Simulation summary

| Compound | Space group | System | Theory | Remark | Result |
|---|---|---|---|---|---|
| C | #166 | neutral lithium interstitial, periodic cell with 36 atoms | GFN1-xTB (tight binding) | - | computed ε(lowest unoccupied) − ε(highest occupied) 0.000 eV |
| LiYGa4 | #187 | (11-20) slab, 8.7 Å thick film | DFT (r2SCAN) | - | E_vac − E_F 4.32 eV |
| SmAgCu4 | F-43m | Pd substituting for Ag, 1 in 4 | DFT (PBEsol) | not the ground state; doubtful | near-Fermi-level density of states (DOS, window half-width ≈ 0.4 eV) 1.454 states/eV per atom; spin polarization ratio near the Fermi energy 68.16 % |
| MoN | P63/mmc | Ti substituting for Mo (site 1 of 2), under -0.8% of biaxial strain in the (0001) plane, 1 in 16 | DFT (PBEsol) | - | lattice parameter along the a axis 2.809 Å; c 11.32 Å; average bond length at the dopant site (6 nearest neighbors) 2.110 Å; per-atom volume change ΔV/V_0 -0.278 % |